First-principles data

crystal  system  functional  remark  result
cuprite-type Ag2O(111)  film thickness 8.3 Å  PBE  -  ionization potential 5.15 eV
B1 InSe(110)  film thickness 6.3 Å  PW91  doubtful: it includes the strain energy of another functional's geometry  specific surface energy 0.28 J/m^2